First-principles data

aqueous [WCl2(OH)4]²⁻, octahedral, triplet
functional: B3LYP-D4/C-PCM with no outer waters
W–Cl bond length: 2.479 Å
W–O(hydroxo) bond length: 2.029 Å